At the rev-vdW-DF2 level, Br substituting for Te in Zr6VTe2 (P-62m) (25% Br) shows a density of states within about 0.4 eV of the Fermi level of 0.955 states/eV per atom. At the r²SCAN level, the point defect Pt_Pd (site 1 of 3) in La₂Pd₄Ga₃Al (No. 21) (1 in 12) shows a density of states within about 0.4 eV of the Fermi level of 0.607 states/eV per atom. At the r²SCAN level, Zr₂InN (No. 194) shows a density of states within about 0.4 eV of the Fermi level of 0.399 states/eV per atom. At the r²SCAN+SOC level, the neutral point defect Va_Mo (8-fold site) in Ti₂Mo₄Si₅ (No. 15) (44-atom cell) shows a density of states within about 0.4 eV of the Fermi level of 0.549 states/eV per atom. According to TASK, the neutral point defect Heᵢ in Sr₂AuAg₃Al₄ (No. 115) (30-atom cell) has a density of states within about 0.4 eV of the Fermi level of 0.384 states/eV per atom. According to r²SCAN+rVV10, the neutral point defect Pdᵢ in PdNb₂S₆ (No. 12) (27-atom cell) has a density of states within about 0.4 eV of the Fermi level of 0.234 states/eV per atom. At the HSEsol level, Pt substituting for Ge in L12 Ni3Ge (Pm-3m) (1 in 8) shows a density of states within about 0.4 eV of the Fermi level of 0.576 states/eV per atom. At the HSE12s level, Sr₂Au₆Ge₃ (No. 157) shows a density of states within about 0.4 eV of the Fermi level of 0.350 states/eV per atom. At the rVV10 level, the neutral point defect Oᵢ in WMo₂SnS₈ (No. 156) (36-atom cell) shows a density of states within about 0.4 eV of the Fermi level of 0.118 states/eV per atom. According to PBEsol, BaCuSn (No. 129) has a density of states within about 0.4 eV of the Fermi level of 0.634 states/eV per atom. According to LDA, the neutral point defect Va_Y in La₃YGa₄ (No. 123) (32-atom cell) has a density of states within about 0.4 eV of the Fermi level of 0.717 states/eV per atom. According to r²SCAN, a neutral Zr vacancy in CrTi2ZrN4 (I4/mmm) (32-atom cell) has a density of states within about 0.4 eV of the Fermi level of 0.347 states/eV per atom, a spin polarisation near the Fermi level of 6.65 % and a largest spin moment on one atom of 2.855 μB.